First-principles data

B1 ScN by PBEsol -> calculated E_gap 0.00 eV [experimental value: band gap 0.9 eV]
Cd1 Pd2 V1 (Cmmm) by HSE06 -> calculated E_gap 0.00 eV
TaV2N3 (R32) by PBEsol -> elastic stiffness c33 902.6 GPa, elastic stiffness c44 261.4 GPa, Poisson's ratio (Hill) 0.211, longitudinal sound velocity v_l (polycrystalline) 8.419 km s⁻¹, transverse sound velocity v_t of the polycrystalline aggregate 5.095 km s⁻¹, Debye temperature from elastic constants 800.5 K
AlY2Sc (P4/mmm) by PBEsol (remark: without LO-TO splitting) -> top zone-centre optical mode 240 1/cm